Within r2SCAN+rVV10, Cd substituting for Hg in MgHgTe2 [Pmn21] (1 in 8) is found to have a calculated widest gap near the Fermi level of 1.081 eV and a calculated gap between filled and empty levels of 1.081 eV.